Task: estimate the r²SCAN+rVV10 result for tetragonal ordered Ba<sub>2</sub>As<sub>0.5</sub>P<sub>0.5</sub> (P4/mmm).
Answer: B<sub>0</sub> 30 GPa

Task: estimate the r²SCAN result for tetragonal Ti<sub>5</sub>Si<sub>2</sub>Sb (I4/mcm).
Answer: B<sub>0</sub> 138 GPa

Task: estimate the r²SCAN+rVV10 result for tetragonal CaYSb (I4/mmm).
Answer: B<sub>0</sub> 53 GPa

Task: estimate the r²SCAN result for tetragonal V<sub>4</sub>Ga<sub>3</sub> (I4/mmm).
Answer: B<sub>0</sub> 113 GPa

Task: estimate the r²SCAN result for tetragonal MnCo<sub>5</sub>Ga<sub>2</sub> (I4/mmm).
Answer: B<sub>0</sub> 190 GPa

Q: What does r²SCAN give for Nb3W2Mo2 (R-3m)?
A: The B<sub>0</sub> is 244 GPa.

Q: What does r²SCAN give for orthorhombic Mg<sub>6</sub>Pd (Cmcm)?
A: The B<sub>0</sub> is 51 GPa.

Task: estimate the r²SCAN+rVV10 result for triclinic CsBi<sub>2</sub>Br<sub>7</sub> (P-1).
Answer: B<sub>0</sub> 16 GPa

Q: What does r²SCAN give for SrGeTeO6 (P-31c)?
A: The B<sub>0</sub> is 112 GPa.

Task: estimate the r²SCAN+rVV10 result for monoclinic C<sub>2</sub>H<sub>8</sub>N<sub>8</sub>O<sub>6</sub>Sr (C2/c).
Answer: B<sub>0</sub> 37 GPa

Task: estimate the r²SCAN result for La2CuAu3 (Pmm2).
Answer: B<sub>0</sub> 82 GPa

Task: estimate the r²SCAN result for MgMn2Pd5 (I4/mmm).
Answer: B<sub>0</sub> 140 GPa

Task: estimate the r²SCAN result for EuOs4B4 (P42/n).
Answer: B<sub>0</sub> 260 GPa

Task: estimate the r²SCAN result for tetragonal Y<sub>5</sub>Cu<sub>2</sub>Sb (I4/mcm).
Answer: B<sub>0</sub> 64 GPa

Task: estimate the r²SCAN result for cubic NiAlP (F-43m).
Answer: B<sub>0</sub> 149 GPa

Task: estimate the r²SCAN result for rhombohedral Sc<sub>4</sub>MgAg<sub>2</sub>Zn (R-3m).
Answer: B<sub>0</sub> 76 GPa